{"compound": "Sc₃Y₂LaO₉", "space_group": "Cm, monoclinic", "system": "lattice parameters set to LaY₂Lu₃O₉ values", "method": "HSE06", "computed band gap [eV]": 4.7}
{"compound": "Rh₄ZrMg₂Ge", "space_group": "P4/mmm, tetragonal", "method": "HSE06", "density of states within about 0.2 eV of the Fermi level [states/eV per atom]": 0.180, "shear modulus (Hill average) [GPa]": 77.84, "Young's modulus (Hill average) [GPa]": 203.4, "elastic constant C11 [GPa]": 274.7, "elastic constant C12 [GPa]": 112.7, "elastic constant C13 [GPa]": 138.6}
{"compound": "C₁₇Fe₅PtO₁₆", "space_group": "P1̄, triclinic", "method": "rVV10", "lowest optical phonon at the zone centre (negative if imaginary) [cm⁻¹]": 19.75}
{"compound": "InGa₅N₆", "space_group": "Pmm2, orthorhombic", "method": "DSH", "computed smallest direct gap [eV]": 2.480}
{"compound": "2H-copper(I) aluminate", "method": "mTASK", "remark": "doubtful: differences from other cells or methods may come from unequal k-meshes, smearings or other settings", "computed smallest direct gap [eV]": 3.314}
{"compound": "ordered Sn₀.₅Ge₀.₅Sc₂Se₄", "space_group": "R3m, rhombohedral", "method": "LDA", "electron effective mass [electron masses]": 0.96}
{"compound": "Y₂Mg", "space_group": "I4/mmm, tetragonal", "system": "(100) in-plane biaxial strain of +2.25%", "method": "PET-OMat-S (machine-learned potential)", "energy relative to the unstrained cell [meV/atom]": 4.588, "mean in-plane stress, positive in tension [GPa]": 1.079}
{"compound": "PtPd3P", "space_group": "C2/m", "system": "-1% biaxial strain in the (001) plane", "method": "mBEEF", "volume [Å³ per atom]": 15}
{"compound": "Co₇Zr", "space_group": "Fm3̄m, cubic", "method": "OFR2", "formation energy [eV per atom]": 0.0}
{"compound": "Pb4CdS5", "space_group": "I4", "method": "PET-OMAD-S (machine-learned potential)", "elastic constant C44 [GPa]": 12.38, "Poisson's ratio (Hill average)": 0.316, "longitudinal speed of sound in a polycrystal [km/s]": 3.294, "transverse speed of sound in a polycrystal [km/s]": 1.708, "elastic Debye temperature [K]": 195.8}
{"compound": "Zr₅Sc", "space_group": "Cm, monoclinic", "system": "at a pressure of 2 GPa", "method": "PBEsol", "volume [Å³ per atom]": 22}
{"compound": "AuYO₂", "space_group": "P6₃/mmc, hexagonal", "system": "uniaxial [112̄0] strain of +3%, laterally clamped", "method": "PBEsol", "electron effective mass [electron masses]": 0.44}
{"compound": "HgZn₅Te₆", "space_group": "P1, triclinic", "method": "r²SCAN", "electron effective mass [electron masses]": 0.07}
{"compound": "ReNa₃O₄", "space_group": "Imm2, orthorhombic", "method": "MACE-MPA-0+D3(BJ) (machine-learned potential)", "volume [Å³ per atom]": 16}
{"compound": "Al₄In₂As₅Sb", "space_group": "P3m1, trigonal", "system": "(0001) in-plane biaxial strain of +1%", "method": "PBEsol", "electron effective mass [electron masses]": 0.07}
{"compound": "Al₃AgY₄", "space_group": "Pmm2, orthorhombic", "method": "BEEF-vdW", "formation energy [eV per atom]": -0.4}